Formula & System & Theory & Hirshfeld charge on the CH3 group [e] & Hirshfeld charge on the SiH2 group [e] & Hirshfeld charge on the CH2 group [e] & Hirshfeld charge on the SiH3 group [e] \\
\hline
gaseous SiH3CH2SiH2Me & name: 1,3-disilabutane & ωB97X-D3(BJ) & -0.07 & 0.16 & -0.16 & 0.07 \\